Simulation summary

According to r²SCAN+D3(BJ), the (010) orthorhombic NaC surface [Immm] (13.5 Å film) has a surface energy of 0.68 J/m². According to HISS, Sc5Bi [Cmmm] has a density of states within about 0.2 eV of the Fermi level of 1.079 states/eV per atom. At the PET-OMat-S (machine-learned potential) level, monoclinic La₃Au₄Sn₂ [C2/m] shows an energy of formation of -0.85 eV per atom. At the DFT (LDA) level, a neutral Si vacancy (next to 2 Ge and 2 Si) in GeSi3 [Pmmn] (32-atom cell, Si-rich) shows a defect formation energy of 3.12 eV. According to r²SCAN+rVV10, the (001) tetragonal HfNbSn surface [I4/mmm] (15.2 Å film) (remark: doubtful: it includes the strain energy of another functional's geometry) has a surface energy of 1.40 J/m². At the PET-OMat-S+D3(BJ) (machine-learned potential) level, an Ir_Al center in AlN (1 in 24) shows a substitution energy of 7.52 eV. At the r²SCAN+SOC level, a Ge_Al center in orthorhombic Pt₂PdAl [Fmmm] (1 in 8) shows a density of states within about 0.4 eV of the Fermi level of 0.526 states/eV per atom. According to DFT (r2SCAN), rhombohedral RbZn₂BO₃Cl₂ [R32] has an energy of formation of -2.04 eV per atom. At the WC level, a (110) film of NiAu2Zn (about 8 Å thick, with Ag for the outermost Au) shows a density of states within about 0.2 eV of the Fermi level of 0.505 states/eV per atom. According to DFT (r2SCAN), Re substituting for Mo in Ti2MoPd [P4/mmm] (1 in 8) has a substitution energy of -0.76 eV. At the hybrid DFT (HSE06) level, tetragonal Ta₅Mo₄Co [P4/mmm] (remark: doubtful: it includes the strain energy of another functional's geometry) shows an energy of formation of -0.12 eV per atom. At the BEEF-vdW level, a Si_In center in tetragonal Ag₅ZnIn [P4/mmm] (1 in 4) (remark: doubtful: it includes the strain energy of another functional's geometry) shows a substitution energy of 1.00 eV. At the DFT-PBEsol level, a Ga_B center (9-fold site) in orthorhombic Ta₃B₄ [Immm] (1 in 20) shows a density of states within about 0.4 eV of the Fermi level of 0.281 states/eV per atom. At the hybrid DFT (HSE06) level, the (010) monoclinic La₂AgF₈ surface [C2/m] (11.3 Å film) (remark: doubtful: it includes the strain energy of another functional's geometry) shows a surface energy of 0.37 J/m². At the DFT (r2SCAN) level, the (100) perovskite YGaO₃ surface [Pnma] (5.5 Å film) shows a surface energy of 1.40 J/m². According to WC, the (110) surface of RbAlO2 [I-42d] (4.0 Å film) has an ionization potential of 4.34 eV.